C (Fd-3m), Au on C's site, charge -2, spin 1/2, about Cs symmetry, nucleus: C with 4 C at 1.52 to 1.55 Å, 2.32 Å from the atom with the most spin / hybrid DFT (HSE06) / principal ¹³C hyperfine value (smallest in size) 26.2 MHz / principal ¹³C hyperfine value (middle in size) 26.4 MHz / principal ¹³C hyperfine value (largest in size) 34.2 MHz / core-polarization part of the isotropic ¹³C hyperfine coupling -2.22 MHz
B1 N1 (F-43m), C_B–Si_B, charge +1, spin 1/2, about Cs symmetry, nucleus: C with 3 N at 1.45 Å, part of the defect and with the most spin / hybrid DFT (HSE06) (remark: this charge is never the stable one) / principal ¹³C hyperfine value (smallest in size) 107 MHz / principal ¹³C hyperfine value (middle in size) 107 MHz / principal ¹³C hyperfine value (largest in size) 346 MHz / core-polarization part of the isotropic ¹³C hyperfine coupling -98.0 MHz
4H-SiC, Mg_Si–Sc_Si, 4H polytype, charge +1, spin 2, on the hexagonal site of Si and the quasi-cubic site of Si, about Cs symmetry, nucleus: C with 3 Si at 1.86 to 1.88 Å and 1 Sc at 2.16 Å, with the most spin / hybrid DFT (HSE06) (remark: the ground state is unsure) / principal ¹³C hyperfine value (smallest in size) 1.24 MHz / principal ¹³C hyperfine value (middle in size) 1.48 MHz / principal ¹³C hyperfine value (largest in size) 43.0 MHz / core-polarization part of the isotropic ¹³C hyperfine coupling -15.9 MHz